rev-vdW-DF2 predicts that LiInO2 (space group P4/mmm, No. 123) (at 15 GPa) has a lattice constant a of 3.674 Å, a lattice constant c of 2.822 Å, a density of 6.704 g/cm³, a mean distance to the nearest neighbour of 1.957 Å, a shortest distance from Li to its first shell of neighbours of 1.837 Å and a longest distance from Li to its first shell of neighbours of 1.837 Å.

PBE+D3(BJ) gives a sheet of BiAsS3 (on the lattice of BiSbS3) a calculated band gap of 0.9 eV.